additional O adatom on Ir(111) already carrying 5.0 O atoms/nm², in-plane cell area 1.61 nm² by rev-vdW-DF2 → shortest bond from adsorbate O to surface Ir 2.02 Å